Computed values

## Zr2Sn3S7Se3 (P3m1)
LDA results
CBM effective mass: 0.53 m_e

## MgHgGe₂P₄ (I4̄)
r²SCAN results
CBM effective mass: 0.13 m_e

## CaLaAsTe (R3m)
WC results
CBM effective mass: 0.35 m_e

## Al2SeS (P2/m)
LDA results
CBM effective mass: 0.39 m_e